Calculated properties

Within PBEsol (partly with r2SCAN force constants) + T-matrix and Boltzmann transport, Cr_Ga in hexagonal gallium mononitride (1 × 10^20 defects per cm^3, each with charge +1 and 2 unpaired electrons, no phonon scattering by free carriers) (remark: the same calculation in r2SCAN missed its lab check on dopants that give free carriers; leaves out scattering by the defect's spin or reorientation; the change in the bonds probably reaches beyond the atoms calculated; from a small supercell, whose images affect the defect strongly) is found to have a ⟨τ_ph-def⁻¹⟩ at 1 THz (mass difference only) of 0.0031 ns⁻¹, a ⟨τ_ph-def⁻¹⟩ at 1.5 THz (mass difference only) of 0.016 ns⁻¹, a ⟨τ_ph-def⁻¹⟩ at 2 THz (mass difference only) of 0.053 ns⁻¹, a ⟨τ_ph-def⁻¹⟩ at 3 THz (mass difference only) of 0.31 ns⁻¹, a ⟨τ_ph-def⁻¹⟩ at 4 THz (mass difference only) of 1.5 ns⁻¹ and a ⟨τ_ph-def⁻¹⟩ at 6 THz (mass difference only) of 10 ns⁻¹. the surface reaction CF3C(O)O_ads → CF2C(O)O_ads + F_ads on single-crystal Rh(211) was studied in harmonic transition-state theory on rev-vdW-DF2 (remark: this method missed its lab check on barriers), where its decadic logarithm of the forward rate coefficient in s⁻¹ at 200 °C equals -0.3, its decadic logarithm of the forward rate coefficient in s⁻¹ at 300 °C equals 2.1, its decadic logarithm of the forward rate coefficient in s⁻¹ at 400 °C equals 3.8 and its 300 °C reverse rate constant per site at unit coverages, log10(k/s⁻¹) equals -0.3. Within scalar-relativistic r2SCAN, an isolated pair of neutral Ti and Kr atoms (lowest electronic state found, spin-unrestricted) is found to have a number of excess majority-spin electrons at a distance of 1.5 Å of 2, a number of excess majority-spin electrons at a distance of 1.6 Å of 2, a number of excess majority-spin electrons at a distance of 1.8 Å of 2, a number of excess majority-spin electrons at a distance of 2 Å of 4, a number of excess majority-spin electrons at a distance of 2.2 Å of 4 and a number of excess majority-spin electrons at a distance of 2.4 Å of 4. rutile TiO2 with 1 Ga for Ti and 1 Sb for Ti in 8 formula units (lowest arrangement found, stress-free, space group Imm2) was studied in r2SCAN+rVV10 (remark: not checked against measurements), where its ECoN(Sb) equals 6, its maximum antimony offset with respect to its site in the ideal structure equals 0.00 Å, its average Ga–ligand bond length equals 1.981 Å, its shortest Ga bond length equals 1.972 Å, its ECoN(Ga) equals 6 and its maximum gallium offset with respect to its site in the ideal structure equals 0.02 Å. Within PBEsol on r2SCAN+rVV10 geometries, Ruddlesden-Popper Sr2TiO4 with 1 Sr replaced by Ba per 4 formula units (P4mm, zero stress, ideal RP cell axes, a ≤ b) (remark: not checked against measurements) is found to have an avg. Ti Born effective charge (BEC, aa component) of 6.99 e, an average Z*_bb(Ti) of 6.99 e, an average Born effective charge of Ti along the c axis of 5.14 e, an avg. O Born effective charge (BEC, aa component) of -2.96 e, an average Z*_bb(O) of -2.96 e and an average Born effective charge of O along the c axis of -2.65 e. Within r2SCAN+rVV10, the reaction O-H* + HfCl4 → O-HfCl3* + HCl at a full inhibitor layer of aniline (bound by aniline + OH* → C6H6N* + H2O; 4.2 per nm²), less one molecule per cell, on Cu2O(100) with 5.6 bridging OH per nm² (a model of copper's native oxide) (1.43 nm² cell) is found to have a Bader partial charge on the reacting O atom in the transition-state structure of -1.23 e, a Bader partial charge on the reacting H atom in the transition-state structure of 0.40 e, a Bader partial charge on the reacting Hf atom in the transition-state structure of 2.48 e and a Bader partial charge on the reacting Cl atom in the transition-state structure of -0.43 e. Within PBEsol ΔSCF on r2SCAN+rVV10 geometries, an F atom (bonded to B, and to Mo of the surface; one of 3 alike) of intact adsorbed BF3 on Mo(110) (clean surface) (adsorbate coverage of 0.89 per nm²) (remark: its lab check passed, but had no case like this) is found to have a F 1s binding energy (referenced to the Fermi level, calibrated to one measured line) of 686.10 eV. gaseous CMe (name: methylcarbon) was studied in ωB97M-V//ωB97X-D3(BJ) (remark: not checked against measurements), where its ionisation energy (vertical) equals 8.62 eV, its adiabatic ionization energy equals 8.34 eV, its VEA equals 0.15 eV and its anion vertical electron detachment energy (VEDE) equals 0.62 eV. The band of the symmetric N-H stretch of NH2 bonded to Hf and Si (one mode per cell) at the reacting site after the step N-H* + HfCl4 → N-HfCl3* + HCl on α-cristobalite SiO2(101) with 4.9 NH2 per nm² (1.6 nm² cell) was studied in r2SCAN+rVV10 (remark: such values missed their lab check in r2SCAN+rVV10; one of several forms of this termination; the product may have lower forms), where its harmonic frequency equals 3372 cm-1, its anharmonic wavenumber ν̃_anh (Morse approximation) equals 3209 cm-1 and its harmonic band position after H → D exchange equals 2445 cm-1. the reaction Al(iPr-amd)* → Al* + iPr-amd* on Al/Ni-terminated NiAl(110) (iPr-amd: N,N'-diisopropylacetamidinate) was studied in rev-vdW-DF2, where its Al–N distance in the transition state, breaking bond equals 3.40 Å, its magnitude of the imaginary frequency at the transition state in the rigid-slab approximation equals 48 cm-1, its net charge on the adsorbate at the saddle point (Bader partitioning) equals -0.13 e and its zero-point vibrational energy correction to the forward reaction barrier equals -0.04 eV. Within r2SCAN+rVV10, O vacancy near the amorphous HfO2/amorphous InGa3Zn2O8 interface (0.7 Å into the amorphous InGa3Zn2O8 from interface 1, total charge 0, reaction: the O vacancy + H2 → 2 H on its cations) (remark: one path at one site in one model; an end point may not be fully relaxed; more than one step, with one saddle converged; not checked against measurements) is found to have an activation energy of the forward reaction of 1.42 eV. the GeH2⁻ + F dissociation channel of electron attachment to an isolated GeH2F molecule was studied in PBE0-D3(BJ)//ωB97X-D3(BJ) (remark: not checked against measurements), where its 0 K thermochemical threshold energy equals 3.04 eV. Within r2SCAN ΔSCF on r2SCAN+rVV10 geometries, a C atom (bonded to H and 2 C, and to Ru of the surface; one of 2 alike) of intact adsorbed Pt(MeCp)Me3 on pristine RuAl (110) facet (adsorbate coverage of 1.00 per nm²) (remark: not checked against measurements; partly dissociated, with a bond stretched by over 18%; at best metastable, as a reacted form is lower) is found to have a core-level C 1s binding-energy shift (relative to C bonded to H, 2 C and Pt in gaseous Pt(MeCp)Me3, 1.41, 1.43 and 2.33 Å from its heavy neighbours, after adding the adsorbate-free surface's work function) of -1.77 eV, an initial-state part of the C 1s shift (relative to C bonded to H, 2 C and Pt in gaseous Pt(MeCp)Me3, 1.41, 1.43 and 2.33 Å from its heavy neighbours, after adding the adsorbate-free surface's work function) of 0.62 eV and a final-state (screening) part of the C 1s shift (relative to C bonded to H, 2 C and Pt in gaseous Pt(MeCp)Me3, 1.41, 1.43 and 2.33 Å from its heavy neighbours, after adding the adsorbate-free surface's work function) of -2.39 eV. Interstitial Cu in α-AlF3 in R-3c was studied in DD-RSH-CAM (remark: a lower state may be missing; this method missed its lab check on levels), where its zero-phonon line energy E_ZPL for capture of an electron by the defect with charge +2 equals 8.43 eV, its lattice relaxation energy for electron capture by the +2 charge state equals 2.05 eV, its average phonon energy ⟨ħω⟩ for electron trapping at a defect of charge +2 equals 64 meV, its HR factor S, lower limit (e⁻ capture, charge state +2) equals 32.3, its classical barrier for nonradiative electron capture in the +2 charge state equals 4.95 eV and its photoluminescence peak energy for radiative recombination of a conduction-band electron with the defect in charge state +2 equals 6.38 eV. An O atom (bonded to 1 In, 2 Ga and 1 Zn; 3.54 Å from the defect) at interstitial H (charge -1; as H on metal; nearest metals Ga at 1.6 Å, In at 2.7 Å, Ga at 2.7 Å, Ga at 2.9 Å and Zn at 2.9 Å) in amorphous InGaZnO4 of low density (5.24 g/cm³) was studied in DFT (r2SCAN) (remark: such values missed their lab check; a learned potential made the glass; usually not the lowest form at this charge), where its ¹⁷O quadrupole coupling C_Q (eQV_zz/h) equals -2.71 MHz and its quadrupolar asymmetry parameter η_Q equals 0.27. Within PBE0-D3(BJ) on r2SCAN+rVV10 geometries, the reaction Si-O + HCl → Si-Cl + H-O of one molecule with one Si-O bond in phosphosilicate glass with one P to eight Si (modelled as Si32P4O74) (at one 1.63 Å bond picked for a low transition state, with the attacked Si bonded to 4 O, and the leaving O to 2 Si at an angle of 137° to the bond) (remark: the glass is a bond-switching model) is found to have a calculated Γ-point band gap of the cell before the molecule is introduced of 7.79 eV, a calculated Γ-point band gap of the supercell in the pre-reaction complex of 7.80 eV and a calculated Γ-point band gap of the product supercell of 7.62 eV. the SiCl4/β-Si3N4(10-10) adsorption system with site densities of 4.5 per nm² for NH2 and 4.5 per nm² for NH (adsorbed without dissociation, 0.76/nm²) was studied in ωB97M-V//r2SCAN+rVV10 (remark: not checked against measurements), where its adsorbate binding energy E_b (more negative = stronger binding) equals -0.94 eV. cubic SiC (3C, F-43m) with 3.7% of the carbon atoms replaced by arsenic (1.8×10²¹ cm⁻³) (periodic charge-neutral doping, pristine r2SCAN lattice constants, SOC not included) was studied in HSE06 on r2SCAN geometries (remark: this method missed its lab check), where its calculated change in E_g on adding as many electrons to the undoped host in jellium equals -0.076 eV, its optical effective mass m*_opt of the dopant-free host with as many extra electrons and a uniform neutralizing background equals 0.363 m_0 and its unscreened plasma energy E_p of the undoped host with an equal conduction-electron density on a uniform positive background equals 2.61 eV. Within rev-vdW-DF2, Ta(NH)Cl5_ad on N-term. ε-TaN(10-11) is found to have a shortest bond from adsorbate Ta to surface Ta of 3.31 Å, a d_min(Cl–Ta), adsorbate Cl to surface Ta of 2.44 Å, a d_min(N–Ta), adsorbate N to surface Ta of 2.10 Å, a max. Ta-Cl bond length (adsorbate) of 2.63 Å, a Ta–N bond length in the adsorbate of 2.06 Å and a N–H bond length in the adsorbate of 1.03 Å. SiF2N(CH3)2 adsorbed on Ru/Si-terminated CsCl-type RuSi(110) was studied in rev-vdW-DF2, where its d_min(N–Ru), adsorbate N to surface Ru equals 2.31 Å, its d_min(Si–Ru), adsorbate Si to surface Ru equals 2.35 Å, its C–N bond length in the adsorbate equals 1.49 Å, its N–Si bond length in the adsorbate equals 1.85 Å and its Si–F bond length in the adsorbate equals 1.62 Å. the gas-phase EI fragmentation SiF(OH)3 + e⁻ → [Si(OH)3]⁺ + F + 2e⁻ was studied in PBE0-D3(BJ)//ωB97X-D3(BJ) (remark: not checked against measurements), where its 0 K thermochemical threshold energy equals 13.58 eV. Within optB88-vdW//r2SCAN+rVV10, the reaction Ru(EtCp)2 → C14H17Ru* + H* (by C-H scission; Ru(EtCp)2 = bis(ethylcyclopentadienyl)ruthenium) at a full inhibitor layer of butylamine (bound by BuNH2 → C4H10N* + ½ H2; 2.5 per nm²) on bare Ru(0001) slab (surface cell area 1.57 nm²) (remark: not checked against measurements; an unconfirmed saddle) is found to have a saddle-point energy relative to the isolated reactants of 0.31 eV, an E_a from the adsorbed state of 1.35 eV and a ΔE_TS, inhibited minus uninhibited surface, each at its best site of 1.99 eV. gadolinium-doped Hf0.5Zr0.5O2 in the polar Pca2_1 phase, Gd on 12.5% of cation sites with compensating V_O on 3.12% of O sites (Hf14Zr14Gd4O62 SQS (one configuration), (111) film, in-plane strain -2% biaxial, single domain, long axis labelled 1, polarization axis labelled 3 with its sense taken from the fluorite parent) was studied in r2SCAN+rVV10 (remark: not checked against measurements), where its stiffness tensor element c44 equals 78 GPa, its stiffness tensor element c55 equals 76 GPa and its stiffness tensor element c66 equals 103 GPa. Within B2GP-PLYP-D3(BJ)//ωB97X-D3(BJ), gaseous AlH3(C2H4) (name: (ethylene)trihydridoaluminium) (remark: not checked against measurements) is found to have an ionisation energy (vertical) of 10.44 eV, an IP_ad (cation rearranges during geometry optimization) of 7.61 eV, an EA (adiabatic) of 0.68 eV and an anion vertical electron detachment energy (VEDE) of 2.01 eV. Within rev-vdW-DF2, the MoF6–MoSi2(110) adsorption system (tetragonal substrate, molybdenum/silicon surface termination) is found to have a ΔE_ZPE,ads of -0.04 eV, an adsorbate net charge from Bader charge analysis of -1.57 e, a work function change upon adsorption at one adsorbate per 1.25 nm² of 1.07 eV and a highest harmonic vibrational frequency of the adsorbate of 671 cm-1. Within hybrid DFT (HSE06), free-standing monolayer 1T-SnSe2 is found to have a calculated VBM–CBM gap of 1.52 eV. gaseous AlCpH⁻ (singlet, rearranged, anion of: (cyclopentadienyl)hydridoaluminium) was studied in ωB97X-D3(BJ), where its net atomic charge of aluminum in the Hirshfeld scheme equals -0.10 e. Within PBE0-D3(BJ), the gas-phase reaction TiBr4 + HF → TiFBr3 + HBr (remark: not checked against measurements; the barrier from the reactants' complex may be much higher) is found to have a single-step enthalpy barrier at 298 K from separated reactants of 31.4 kJ/mol and an activation entropy at 298 K and 1 bar for a single step, relative to separated reactants of -126 J/(mol K). The ligand transfer O* + NbF5 → O-NbF4* + F*, which hands F to a top Al atom (originally bonded to 3 O) on pristine amorphous Al2O3 surface (1.11 nm² supercell) was studied in HSE06-D3(BJ)//r2SCAN+rVV10 (remark: not checked against measurements; one patch of a glass that a learned potential made), where its reaction energy from the separated reactants to the product equals -2.66 eV and its energy change of reaction from isolated reactants to product, best site found equals -3.31 eV. an isolated system of one neutral germanium atom and one neutral palladium atom (lowest-energy electronic state found) was studied in scalar-relativistic r2SCAN, where its E(next) − E(lowest) for the electron configurations found at R = 1.1 Å equals 0.10 eV, its E(next) − E(lowest) for the electron configurations found at R = 1.2 Å equals 0.52 eV, its E(next) − E(lowest) for the electron configurations found at R = 1.3 Å equals 0.16 eV, its E(next) − E(lowest) for the electron configurations found at R = 1.4 Å equals 0.12 eV, its E(next) − E(lowest) for the electron configurations found at R = 1.5 Å equals 0.31 eV and its E(next) − E(lowest) for the electron configurations found at R = 1.6 Å equals 0.44 eV. Within LAK on r2SCAN geometries, a Zn atom (bonded to 4 O; 3.35 Å from the defect) at an O vacancy (charge +2; the missing O was bonded to 2 Ga and 1 Zn; nearest metals Ga at 1.7 Å, Zn at 1.9 Å, Ga at 1.9 Å, Zn at 3.3 Å and In at 3.3 Å) in amorphous multicomponent oxide with In, Ga and Zn cations in a mole ratio of 1:1:2 (remark: such values missed their lab check; a learned potential made the glass; the structure isn't a minimum in HSE06; includes a lasting rearrangement of the glass) is found to have a ⁶⁷Zn quadrupole coupling C_Q (eQV_zz/h) of 30.2 MHz. A surface N atom (bonded to 3 Al, and to Mo of the adsorbate; 0.1 Å above the adsorbate-free surface's top heavy atom) beside intact adsorbed MoO2Cl2 on pristine AlN (10-10) facet (adsorbate coverage of 1.08 per nm²) was studied in r2SCAN ΔSCF on r2SCAN+rVV10 geometries (remark: its lab check passed, but had no case like this; partly dissociated, with a bond stretched by over 18%; at best metastable, as a reacted form is lower), where its binding energy E_b of the nitrogen 1s level with respect to the vacuum level of the surface without adsorbates (calibrated to one measured line) equals 402.23 eV, its N 1s BE shift from the substrate signal equals 1.13 eV, its initial-state component of the N 1s binding energy shift with respect to the substrate line equals 1.39 eV and its final-state contribution to the N 1s core-level shift relative to the substrate peak equals -0.26 eV.